the reaction Ir(EtCp)(cod)* → Ir(cyclo[CH2CH2CHCHCH2CHCHCH])(EtCp)* + H* on Ir(100), cod: 1,5-cyclooctadiene by harmonic transition-state theory on rev-vdW-DF2 (remark: this method missed its lab check on barriers) => log10 of the forward rate constant in s⁻¹ (200 °C) 8.4, log10 of the forward rate constant in s⁻¹ (300 °C) 9.2, log10 of the forward rate constant in s⁻¹ (400 °C) 9.7, log10 of the reaction probability per collision from the gas (300 °C) 0.0
elementary step RhCl(PF3)2* → Rh(PF3)2* + Cl* on C2H5-covered Rh(111) with 5.1 preadsorbed C2H5 per nm², in-plane cell area 1.57 nm² by harmonic transition-state theory on r²SCAN+rVV10//rev-vdW-DF2 (remark: the same calculation in rev-vdW-DF2 missed its lab check on clean surfaces' barriers; the barrier may be too high, as the path starts above the reactants' lowest state; no saddle was found on the path; the slab's lower magnetic state isn't used; may be too fast, as any rise to the separated fragments isn't counted) => log10 of the forward rate constant in s⁻¹ (200 °C) 10.2, log10 of the forward rate constant in s⁻¹ (300 °C) 10.8, log10 of the forward rate constant in s⁻¹ (400 °C) 11.2, log10 of the reaction probability per collision from the gas (300 °C, if the layer doesn't block it) 0.0